Computed values

We ran r2SCAN on r2SCAN+rVV10 geometries on a surface Ge atom (bonded to 3 Ge, and to Zr of the adsorbate; 0.3 Å above the adsorbate-free surface's top heavy atom) beside the adsorbed product of the step Ge-H* + ZrCp(NMe2)3 → Ge-Zr(C5H5)(NMe2)2* + HNMe2 on Ge(100)-(2×1) with the dangling bond of every dimer atom saturated by one H (adsorbate coverage of 0.78 per nm²) (remark: the product may have lower forms) and found that its net Bader charge of the germanium atom in the ground state is -0.28 e and its Q$_{Bader}$ of Ge (final state, incl. core-hole charge) is -0.54 e.